Calculated properties

| compound | space group | theory | remark | net magnetic moment [μB per atom] |
|---|---|---|---|---|
| WTcIr2 | P4/mmm | r2SCAN meta-GGA | the magnetic order is undecided | 0.06 |
| Pt4Co2Cr | No. 12 | r2SCAN meta-GGA | - | 0.26 |
| Zr4MoRuC2N2 | Pmma | r2SCAN meta-GGA | - | 0.00 |
| MgCu14O16 | No. 2 | r2SCAN+U+rVV10 | - | 0.00 |
| Pd3Se6S2 | No. 148 | r2SCAN+rVV10 | - | 0.00 |
| Lu3GeV8O24 | No. 1 | HSE06 hybrid DFT | - | 0.00 |
| V2MgB6 | No. 166 | r2SCAN meta-GGA | - | 0.00 |
| Ir8MgSc5Cs2Ge2 | No. 139 | r2SCAN+rVV10 | - | 0.00 |
| BaMg2N2 | Pnma | r2SCAN meta-GGA | - | 0.00 |
| Ge3As2Te6 | No. 166 | rev-vdW-DF2 | - | 0.00 |
| Pb2InTe2I | Immm | r2SCAN+rVV10 | - | 0.00 |
| Mo3SClF23 | No. 107 | optB86b-vdW | - | 0.00 |
| Mn15PbS16 | No. 166 | HSE06 hybrid DFT | - | 0.16 |
| PdPtHf15Ti7O48 | Cmm2 | r2SCANh | - | 0.00 |
| digallium tritelluride | No. 86 | r2SCAN+rVV10 | - | 0.00 |
| Si12C11 | No. 21 | r2SCAN meta-GGA | - | 0.00 |